When an inhibitor layer of dichlorodimethylsilane (bound by SiMe2Cl2 + H* → SiC2H6Cl* + HCl) on methylated a-SiO2 slab modeling SiOCH, bearing 2.8 Si-CH3 groups and 1.4 OH groups per nm² (1.45 nm² periodic slab model) is calculated with ωB97M-V//r2SCAN+rVV10 (remark: r2SCAN+rVV10 missed its lab check on layers' densities and losses; another form might fill its gaps; one patch of a glass that a learned potential made; the slab may have a lower form; this layer may not form), the maximum coverage before sites run out or added molecules gain over 0.5 eV less than the first is 0.7 molecules per nm².